* amorphous In-Ga-O with In:Ga = 2:1, In atom (bonded to 5 O; 3.93 Å from the defect) at an O vacancy holding one H (charge -1; as H on metal; the missing O was bonded to 2 In and 1 Ga; nearest metals Ga at 1.8 Å, In at 2.0 Å, In at 2.4 Å, In at 3.4 Å and In at 3.5 Å): HSE06 on r2SCAN geometries (remark: such values missed their lab check, which had only other elements; a learned potential made the glass; it may ionize in a larger cell; metals trap two of the electrons, and in HSE06 such forms are almost never as stable as charge +1; includes a lasting rearrangement of the glass; the sign means little, as η is near 1) ¹¹⁵In nuclear quadrupole coupling constant (C_Q) -110 MHz
* amorphous In2O3 (a-In2O3), O atom (bonded to 4 In; 3.86 Å from the defect) at interstitial H (charge -1; as a hydroxyl; nearest metals In at 2.6 Å, In at 2.7 Å, In at 2.7 Å, In at 2.9 Å and In at 2.9 Å): LAK on r2SCAN geometries (remark: such values missed their lab check; a learned potential made the glass; metals trap two of the electrons, and in HSE06 such forms are almost never as stable as charge +1; includes a lasting rearrangement of the glass) nuclear quadrupole coupling constant C_Q of ¹⁷O 1.29 MHz
* fourth intermediate in the aqueous cleavage of the B-N bond of B(NH2)2-NHB(NH2)2 (a cluster model of boron nitride) by HF with H3O⁺, 3 further explicit waters, etchant at 1 mol/L, its parts already together, associative path; at this point: adduct: ωB97M-V/SMD//B3LYP-D4 WBI of the B–N bond to the leaving group 0.67, partial charge on the central B from IAO population analysis 0.88 e, leaving N atom charge (IAO) -0.71 e, Wiberg index of the B–F bond just formed 0.73
* bare rutile GeO2(110), ordered monolayer of the alcohol C4H10O (R-OH → RO* + H*, R = butyl, H* on a surface anion): optB88-vdW on rev-vdW-DF2 geometries (remark: this kind of calculation missed its lab check; sensitive to the slab's thickness; at one density or more, protons moved, so the layer isn't quite the equation's product) packing density with the lowest energy per molecule among 2.8, 3.74 and 4.2 2.80 molecules/nm²
* α-Al2O3 [R-3c, No. 167], silicon-carbon pair (Si(Al)–C(O)), charge +1, spin 1, about C1 symmetry, nucleus: C with 1 Si at 1.83 Å and 3 Al at 2.00 to 2.18 Å, part of the defect and with the most spin: HSE06 hybrid DFT A_iso(¹³C) 31.3 MHz, ¹³C anisotropic hyperfine parameter b (A∥ = a + 2b) -35.1 MHz, Voronoi atomic spin population ρ 1.438 electrons, Ns↑ − Ns↓ in the atom's PAW sphere 0.036 electrons, p-orbital spin population in the atom's PAW sphere 0.765 electrons
* interstitial O in amorphous In-Ga-Zn oxide (In:Ga:Zn = 1:4:1), at a site where it rests at charge 0 as a peroxide ion, with O bonded to Ga at 1.92 Å, Ga at 1.95 Å, and O bonded to Ga at 2.03 Å, Zn at 2.06 Å: HSE06 hybrid DFT (remark: a learned potential made the glass; not checked against measurements, and a related check on crystals missed; a single hole may be bound too weakly; one site in one model; includes a lasting rearrangement of the glass) effective electron correlation energy (U) -0.82 eV
* HfZrO4 [Pc], W on Hf's site next to interstitial O, polar orthorhombic phase, Hf and Zr in alternate (001) planes, charge -1, spin 1/2, about C1 symmetry, nucleus: Zr with 7 O at 2.05 to 2.28 Å, 3.48 Å from the atom with the most spin: r2SCAN on HSE06 geometries (remark: not checked against measurements) quadrupole interaction constant eQV_zz/h for zirconium-91 -34.2 MHz
* non-crystalline Ta2O5, one triplet O2 molecule, at one cell's bottleneck, in a ring of 6 Ta and 6 O atoms, centred 1.22 Å from the nearest atom of the undisturbed glass, closest contact O to O 2.34 Å, at the transition state: r2SCAN+rVV10 (remark: a learned potential made the glass; bonds of the glass change; the search can miss sites where the gas takes an electron or reacts) largest harmonic wavenumber of the guest species with the host immobilized 1480 cm⁻¹, 2nd highest harmonic frequency of the guest (host atoms fixed) 310 cm⁻¹, ω_harm of the guest (3rd highest mode, fixed host) 300 cm⁻¹, 4th highest harmonic eigenfrequency of the guest with the glass immobilised 260 cm⁻¹, 5th highest harmonic eigenfrequency of the guest with the glass immobilised 190 cm⁻¹
* sphalerite (ZnS), germanium atom occupying a zinc lattice site (Ge(Zn)): HSE06 hybrid DFT (remark: a charge may not be stable) zero-phonon transition energy for hole capture by the q = 0 defect 1.72 eV, relaxation energy for hole capture in charge state 0 0.56 eV, avg. phonon energy (h⁺ capture at q = 0) 33 meV, Huang–Rhys factor S (lower bound, hole capture, q = 0) 17.0, ΔEb (classical, nonradiative hole capture, q = 0) 0.59 eV, PL peak position for radiative hole capture by the 0 charge state 1.16 eV
* baddeleyite-type HfO2, scandium-scandium pair (Sc(Hf)–Sc(Hf)), charge -1, spin 1/2, about C1 symmetry, nucleus: Hf with 7 O at 2.04 to 2.23 Å, 2.21 Å from the atom with the most spin: PBEsol on HSE06 geometries (remark: this charge is never the stable one) Voronoi atomic spin population ρ -0.010 electrons
* RuSi [Pm-3m], under a constant hydrostatic tension of 2 GPa, in shear on (110) along [001], other stresses relaxed, stress and strain counted from the hydrostatic state: r2SCAN meta-GGA (remark: past the first instability in r2SCAN) d_min(Ru–Si) at peak stress (neighbor pairs of the unstrained lattice) 2.4 Å, max. Ru-Si interatomic distance at max. stress (zero-strain neighbor list) 3.03 Å, shortest Ru–Ru bond length at peak stress among bonds present in the unstrained crystal 2.98 Å, d_max(Ru–Ru) at peak stress over the neighbour pairs of the undeformed lattice 3.03 Å, shortest Si–Si bond length at peak stress among bonds present in the unstrained crystal 2.98 Å, d_max(Si–Si) at peak stress over the neighbour pairs of the undeformed lattice 3.03 Å
* gas-phase dissociative electron attachment e⁻ + GaMe(OtBu) → Ga(OtBu) + CH3⁻: CCSD(T)//ωB97X-D3(BJ) (remark: not checked against measurements) thermochemical threshold at 0 K 0.81 eV
* clean β-Ga2O3 (010) surface, ordered monolayer of the thiol C12H26S (R-SH → RS* + H*, R = dodecyl, H* on a surface anion), 2.91 molecules per nm², 2 per cell: r2SCAN+rVV10 on rev-vdW-DF2 geometries (remark: this kind of calculation missed its lab check; such changes were mostly too negative) work function change upon coating (vacuum level shift, no band bending) -1.22 eV
* Ge(111), with one H on each top Ge atom, ordered monolayer of the alkyne C14H26 (Ge-H* + R-C≡CH → Ge-CH=CHR*, R = dodecyl): optB88-vdW on rev-vdW-DF2 geometries (remark: not checked against measurements; a small difference, which magnifies errors) ΔE per added molecule (3.61 → 4.81 molecules/nm², ΔE < 0 favorable) -3.6 eV
* cleavage of the Ge–Si bond by aqueous F⁻ in the GeH2(SiH3)-SiH3 cluster model of SiGe, 2 further explicit waters, etchant at 1 mol/L, direct path with no adduct: PBE0-D3(BJ)/SMD//B3LYP-D4 (remark: this method missed its lab check; ωB97M-V's barriers for Ge and SiGe are far above those from measured etch rates) maximum Gibbs energy rise from the reactants or any minimum to a later transition state at 25 °C 159.6 kJ mol⁻¹, lg(k/s⁻¹) per bond from Eyring theory at 25 °C and c(etchant) = 1 mol/L -15.2
* gas-phase dissociation NbCl4(SMe) → NbCl3(SMe) + Cl: CCSD(T)//ωB97X-D3(BJ) (remark: not checked against measurements; some of this molecule's thresholds have a large triples correction) bond cleavage energy at 0 K 2.95 eV
* parallel bilayer of CdI2-type ZnCl2 on PtS2 in AbC CaB stacking, sites lettered from the bottom, anions in capitals, strained to a common lattice: optB86b-vdW (remark: not checked against measurements) ΔE relative to AbC AbC stacking 62.35 meV per unit cell, van der Waals gap (distance between facing atomic planes) 3.636 Å, dipole potential step (upper vacuum relative to lower vacuum) 83.4 mV
* quartz (SiO2) [P3_221, No. 154], sulfur-boron pair (S(O)–B(Si)), charge 0, spin 1/2, about C1 symmetry, nucleus: B with 3 O at 1.37 Å, part of the defect, 2.52 Å from the atom with the most spin: r2SCAN on HSE06 geometries (remark: in a test radical the isotropic part was over 25% off the all-electron value) ¹¹B Fermi contact term A_iso -0.84 MHz, ¹¹B anisotropic hyperfine constant b (A∥ = a + 2b) 0.76 MHz
* amorphous Ga-Zn-O with Ga:Zn = 2:1, Ga atom (bonded to 4 O and 1 H; to 5 O without the defect; 1.76 Å from the defect) at interstitial H (charge -1; as H on metal; nearest metals Ga at 1.7 Å, Ga at 1.8 Å, Zn at 2.7 Å, Zn at 3.0 Å and Ga at 3.1 Å): HSE06 on r2SCAN geometries (remark: such values missed their lab check; a learned potential made the glass; usually not the lowest form at this charge) C_Q (e²qQ/h) of ⁷¹Ga 6.3 MHz
* the aqueous cleavage of the Sn-O bond of SnF3-OSi(OH)3 (a cluster model of a silicate of Sn) by HF, 3 further explicit waters, etchant at 1 mol/L, a path on which the metal first binds the new group: ωB97M-V/C-PCM//B3LYP-D4 (remark: this method missed its lab check; includes the metal's uptake of water; the metal may hold too few waters; forms with a further bridge, which can be much lower, were left out) Gibbs free energy change from the separated reactants to the product complex at 25 °C -128.4 kJ mol⁻¹
* 4H-SiC(0001):H (1 ML H on the top Si layer) after substitution of 6.1 H nm⁻² by Br, removal of one surface atom as SiBr(g), 0.98 nm² cell: RPBE//r2SCAN+rVV10 (remark: not checked against measurements; an upper bound; on the hexagonally stacked one of this polytype's two terraces) removal energy at the easiest site found, with any ligands taken from the surface 7.30 eV
* Sc,Mo co-doped antipolar orthorhombic Pbca ZrO2 with 12.5% Sc and 6.25% Mo on the cation sites, stress-free, one quasi-random Zr26Sc4Mo2O64 cell: DFT-LDA (remark: not checked against measurements) total energy relative to the ferroelectric orthorhombic phase (Pca21) -6.9 meV per formula unit
* MoS2, Mo primary knock-on atom (PKA), 2H polytype, bonded to 6 S, 150-atom cell at 0 K, at r2SCAN+rVV10's lattice, kicked about 3° off [0001], 48° from pointing at a bonded neighbour, on a line that passes 0.2 Å from the S atom 4.7 Å ahead, one trajectory after a recoil of 15.7 eV: PBEsol on r2SCAN geometries (remark: not checked against measurements; run without spin, though a magnetic state lies lower) stored energy of the relaxed damage 7.17 eV
* defect complex of an oxygen vacancy and an added fluorine atom near the a-ZrO2/a-Al2O3 heterointerface, 0.1 Å into the amorphous Al2O3 from interface 1: TASK (remark: one site in one model; one charge is only metastable; the same calculation in HSE06 missed its lab check) (0/-1) charge transition level above the a-ZrO2 VBM 4.82 eV
* Ni(111) clean surface, reaction SiH2Cl2 → SiH2Cl* + Cl* (dissociative adsorption), 0.83 nm² cell: r2SCAN+rVV10 (remark: not checked against measurements) reaction energy relative to the separated reactants -2.59 eV
* bond scission in SiH2I2* giving SiHI2* + H* on Si-terminated tetragonal WSi2(112) after adsorption of an additional 14.5 Si atoms nm⁻², 1.24 nm² cell: r2SCAN+rVV10//rev-vdW-DF2 (remark: the same calculation in rev-vdW-DF2 missed its lab check on clean surfaces' barriers; the surface itself rearranges; the layer rearranges into a lower form than its reference; an adsorbed state may be short-lived; the search may have missed a lower arrangement of the layer) activation barrier relative to the adsorbed reactant 0.36 eV
* amorphous Ga-Zn oxide (Ga:Zn = 1:1), Ga atom (with a share of the trapped electrons; neighbours O at 1.84 and 1.84 Å; H at 1.79 Å; nearest metal Ga at 2.31 Å; 1.44 Å from the defect) at an O vacancy holding one H (charge -1; as H on metal; the missing O was bonded to 2 Ga and 1 Zn; nearest metals Ga at 1.4 Å, Ga at 2.0 Å, Zn at 2.0 Å, Ga at 3.3 Å and Ga at 3.5 Å): r2SCAN meta-GGA (remark: a learned potential made the glass; metals trap two of the electrons; includes a lasting rearrangement of the glass) increase in s-electron count within the atomic sphere relative to the same atom without the defect 0.12
* interstitial H near the interface of orthorhombic HfO2(100) on amorphous SiO2, 1.5 Å into the amorphous SiO2 from interface 2, bonded to 1 O at charge +1, bonded to 1 Hf + 1 Si at charge -1: HSE06 hybrid DFT (remark: one site in one model; a metastable level; the H stays a proton, with its electrons on the stack's own atoms; its depth differs with its charge; this method missed its lab check; includes rebonding) frozen-geometry 0 → -1 transition level above the valence-band top of orthorhombic HfO2 6.05 eV, E(q = -1, geometry of q = 0) − E(q = -1, relaxed geometry) 3.34 eV, mass-weighted displacement ΔQ between charge states 0 and -1 12.6 amu^½ Å
* a-In–Ga–Zn–O with cation ratio In:Ga:Zn = 2:1:1, O atom (bonded to 3 In; 2.99 Å from the defect) at an O vacancy holding two H (charge 0; as two H on metals; the missing O was bonded to 3 In; nearest metals In at 1.9 Å, In at 2.1 Å, In at 2.3 Å, In at 3.1 Å and Ga at 3.4 Å): r2SCAN meta-GGA (remark: such values missed their lab check; a learned potential made the glass) nuclear quadrupole coupling constant C_Q of ¹⁷O 4.08 MHz, ηQ 0.32
* diamond cubic Si [Fd-3m, No. 227], selenium-gold pair (Se(Si)–Au(Si)), charge +1, spin 1, about C3v symmetry, nucleus: Se with 3 Si at 2.42 to 2.43 Å and 1 Au at 2.74 Å, part of the defect, 2.74 Å from the atom with the most spin: r2SCAN on HSE06 geometries (remark: the ground state is unsure; the isotropic part lacks core polarization; in a test radical the isotropic part was over 25% off the all-electron value) isotropic ⁷⁷Se hyperfine coupling constant -6.68 MHz, ⁷⁷Se anisotropic HFCC A_dip (A∥ = A_iso + 2A_dip) -2.06 MHz
* aqueous Si-Si cleavage reaction between HF and the SiF3-SiH2SiH3 cluster model of silicon, 3 further explicit waters, etchant at 1 mol/L, associative path: DLPNO-CCSD(T)/CBS//B3LYP-D4 plus ωB97M-V/SMD solvation (remark: this method missed its lab check; the change with temperature is unreliable; B3LYP-D4 and ωB97M-V disagree, so the saddle may be misplaced) lg(k/s⁻¹) per bond from Eyring theory at 80 °C and c(etchant) = 1 mol/L -3.1
* bare tetragonal SrTiO3(001), TiO2-ended, ordered monolayer of the carboxylic acid C13H26O2 (R-COOH → RCOO* + H*, R = dodecyl, H* on a surface anion): optB88-vdW on rev-vdW-DF2 geometries (remark: not checked against measurements; a small difference, which magnifies errors) ΔE per added molecule (3.30 → 4.95 molecules/nm², ΔE < 0 favorable) -2.3 eV